formula; space group; system; functional; remark; result
hexagonal AlBaGe; No. 194; Rb_Ba defect (site 1 of 2), 1 in 16; HSE06; doubtful: it includes the strain energy of another functional's geometry; substitution energy 1.54 eV
tetragonal Sn2AuPtSr; No. 129; (100) surface plane, 7.0 Å film; BLYP; doubtful; N(E) within ~0.2 eV of E_F 0.555 states/eV per atom
Y6AsSe5; C2/m; (010) surface, 6.0 Å film; r2SCAN; -; "⟨d_NN⟩ 2.813 Å; slab thickness between the outermost nuclei 4.215 Å; separation of the closest pair of atoms 2.737 Å"
YScCS; P63mc; (11-20) surface, 8.9 Å film; r2SCAN; -; ionization energy 3.81 eV
hexagonal Ni3Mo4; No. 191; -; r2SCAN; -; "lattice parameter a 4.732 Å; lattice parameter c 4.790 Å"
orthorhombic In2ZnPdIr2Ti3; No. 38; -; PET-MAD-S 1.6 (machine-learned potential); -; ΔE_f -0.60 eV per atom
hexagonal Pd6Ca2Ge3; No. 189; -; r²SCAN+SOC; -; N(E) within ~0.4 eV of E_F 0.454 states/eV per atom
ZrNiSi; P63mc; (11-20) surface, 4.0 Å film; HSE06; doubtful; calculated band gap 0.30 eV
monoclinic AlInS3; No. 12; two-dimensional (2D) nanosheet, 2 layers; HSE06+D3; -; "⟨d_NN⟩ 2.309 Å; thickness excluding van der Waals radii 17.92 Å; average interlayer distance d 10.01 Å"
monoclinic ordered RbK0.5Na0.5CuAs; No. 6; -; PBEsol; -; ΔE_f -0.28 eV per atom
rhombohedral Ga2Ti5N3; No. 166; V_Ti^× defect (site 2 of 3), 40-atom cell, from the pure elements; PET-OMAD-S (machine-learned potential); -; defect formation energy 3.44 eV
Ti3Nb2Ru5; P-1; Hf substituting for Nb, 1 in 6; r2SCAN; -; "lattice parameter a 3.097 Å; length of lattice vector b 6.947 Å; lattice parameter c 6.983 Å; average distance from the dopant site to its 14 nearest neighbors 2.904 Å; relative change in mean atomic volume 0.556 %"
Sn5GeSe6; C2/m; -; PBEsol; -; "shear modulus (VRH average) 31.26 GPa; isotropic Young's modulus in the Voigt–Reuss–Hill (VRH) scheme 79.14 GPa; ν (Hill average) 0.266; polycrystalline P-wave velocity 3.983 km/s; transverse elastic wave velocity in the polycrystal 2.249 km/s; Debye characteristic temperature from elastic data 252.9 K"
tetragonal AlZn3Zr4; No. 123; -; r2SCAN; -; N(E) within ~0.2 eV of E_F 0.628 states/eV per atom
rhombohedral InSbTe2; No. 160; -; WC; doubtful: it includes the strain energy of another functional's geometry; ΔE_f -0.14 eV per atom
tetragonal AuCuRbCsCl6; No. 119; -; LC-ωPBE; -; calculated band gap 5.92 eV